Computed values

crystal & space group & system & method & remark & result & experimental value \\
\hline
Sn4W4O17 & #1 & - & r2SCAN+U & - & ρ_calc 7.32 g/cm^3; decomposition energy (negative if stable) 81 meV per atom & - \\
Sr3SnI2 & #71 & - & hybrid DFT (HSE06) & - & calculated Eg 0.4 eV & - \\
Tl2Sr3Mn4O12 & C2/m & - & hybrid DFT (HSE06) & - & calculated Eg 2.6 eV & - \\
VNiPt2 & #59 & - & DFT (r2SCAN) & - & bulk modulus 263 GPa & - \\
Sc3Ti4WN8 & I4/mmm & - & DFT (r2SCAN) & - & volume per atom 10 Å3/atom & - \\
Gd8IrTa7O32 & #5 & - & DFT (r2SCAN) & - & E_f -3.3 eV per atom & - \\
MgSi2O5 (001) surface & #67 & - & DFT (r2SCAN) & may be polar & specific surface energy 3.0 J m⁻² & - \\
periclase (MgO) & - & - & NEVPT2 & - & Ni²⁺ ³A_2 → ³T_2 transition energy 1.14 eV; position of the ³A_2(³F) → ³T_1(³F) band of Ni²⁺ 1.95 eV; Ni²⁺ ³T_1(P) band position 3.49 eV & - \\
RbGeI2Cl & Cm & - & r2SCAN+rVV10 & - & ρ_calc 4.00 g/cm^3; decomposition energy (negative if stable) 36 meV per atom; cohesive energy per atom 2.90 eV per atom & - \\
CsCu7 & #12 & - & r2SCAN+rVV10 & - & volume per atom 23 Å3/atom & - \\
Tl23Cu8RuBr48 & P-1 & - & r2SCAN+U+rVV10 & - & E_f -0.7 eV per atom & - \\
Ba4Lu2ScHO7I2 & #107 & - & DD-r2SCANH with spin-orbit coupling & - & calculated Eg 5.4 eV & - \\
Sc2Hf3Co3Cu2Sn2Sb3 & R3m & - & DFT (r2SCAN) & - & electronic contribution to the dielectric constant from r2SCAN 18.34 & - \\
Mg6Ni13Rh3Si7 (21-31) surface & #160 & spin-restricted & DFT (r2SCAN) & - & specific surface energy 1.9 J m⁻² & - \\
Y3ScO6 (21-34) surface & #148 & - & DFT (r2SCAN) & about 0.3 eV less on a face of like energy & E_vac − E_VBM (semilocal DFT) 5.54 eV; electron affinity at the semilocal level 0.34 eV & - \\
1T-RhTe2 (0001) surface & - & sites: 1 & RPA, on RPBE's structures & - & oxygen adsorption energy in the random phase approximation 2.48 eV; OH adsorption energy (RPA) 0.84 eV; RPA relative adsorption energy Ead(O) − Ead(OH) 1.64 eV & - \\
LaIrO3 & #62 & interstitial hydrogen & the study of a defect (r2SCAN, against HSE06's band edges) & - & mid-gap defect formation energy in the most favourable chemical-potential limit 2.33 eV & - \\
ZnFe2(SeO3)4 & #7 & - & r2SCAN+U & - & ρ_calc 4.26 g/cm^3; decomposition energy (negative if stable) 1 meV per atom & - \\
Ba7CuFe8As16O44 & #38 & - & r2SCAN+U & - & ρ_calc 4.60 g/cm^3; decomposition energy (negative if stable) 19 meV per atom & - \\
NbNi4As2 & P42/mnm & - & DFT (r2SCAN) & - & bulk modulus 202 GPa & - \\
Ag3Ti4S8 & #160 & element: Ag, temperature: 600, vacancies: 0 & PET-OMat corrected by r2SCAN, by classical dynamics & - & base-10 logarithm of the tracer self-diffusion coefficient of silver at 600 K with no defects introduced (value or upper bound) -4.72 log₁₀ of cm²/s; activation energy of silver self-diffusion in the defect-free crystal from molecular dynamics with a DFT-corrected interatomic potential 0.16 eV & - \\
3C-SrIrO3 (010) surface & - & - & DFT (r2SCAN) & - & specific surface energy 1.3 J m⁻² & - \\
Sr3LaO4 (210) surface & #123 & - & r2SCAN+rVV10 & - & specific surface energy 0.9 J m⁻² & - \\
Ti2O3 & #15 & - & r2SCAN+U & - & E_f -3.1 eV per atom & Ti2O3 (R-3c): formation enthalpy = -1518 kJ/mol \\